First-principles data

We ran DFT-HSE06 on near-interfacial V_O in an amorphous Al₂O₃/SiO₂ bilayer, both layers amorphous (0.5 Å from interface 2 on the amorphous Al₂O₃ side) (remark: one site in one model; includes a wider rearrangement of the stack; a lower structure may be missing; this method missed its lab check) and found that its thermodynamic transition level ε(+2/0) relative to the valence band maximum of amorphous Al₂O₃ is 3.42 eV.